{"compound": "Ca6Zn2In", "space_group": "Immm", "method": "r2SCAN+rVV10", "mean interband contribution to Im ε between 800 and 2500 nm": 34.7, "average 700–1350 nm optical absorption per particle volume for a small spherical nanoparticle in water [μm² per μm³]": 6.2, "average 400–700 nm optical absorption per particle volume for a small spherical nanoparticle in water [μm² per μm³]": 38.6}
{"compound": "trigonal ordered Ta₀.₅Nb₁.₅InC", "space_group": "P3m1", "method": "DFT (r2SCAN)", "mean interband contribution to Im ε between 800 and 2500 nm": 25.2, "average 700–1350 nm optical absorption per particle volume for a small spherical nanoparticle in water [μm² per μm³]": 6.1, "average 400–700 nm optical absorption per particle volume for a small spherical nanoparticle in water [μm² per μm³]": 10.5}
{"compound": "tetragonal HfNi₂B₂", "space_group": "I4/mmm", "method": "DFT (r2SCAN)", "mean interband contribution to Im ε between 800 and 2500 nm": 45.0, "average 700–1350 nm optical absorption per particle volume for a small spherical nanoparticle in water [μm² per μm³]": 3.9, "average 400–700 nm optical absorption per particle volume for a small spherical nanoparticle in water [μm² per μm³]": 20.7}
{"compound": "Cu6Au5Si", "space_group": "Immm", "method": "DFT (r2SCAN)", "mean interband contribution to Im ε between 800 and 2500 nm": 48.1, "average 700–1350 nm optical absorption per particle volume for a small spherical nanoparticle in water [μm² per μm³]": 2.4, "average 400–700 nm optical absorption per particle volume for a small spherical nanoparticle in water [μm² per μm³]": 24.9}